{"formula": "m-zirconium oxide", "case": "defect pair of a Sr dopant on a Zr site and a Ta dopant on a Zr site (Sr_Zr–Ta_Zr), charge -2, spin 1/2, about C1 symmetry, nucleus: Zr with 7 O at 1.99 to 2.32 Å, 3.92 Å from the atom with the most spin", "xc": "HSE", "remark": "not checked against measurements", "CQ(⁹¹Zr) [MHz]": -35.3, "electric field gradient asymmetry parameter": 0.47}